* chalcopyrite silver gallium diselenide: r²SCAN net moment 0.00 μB per atom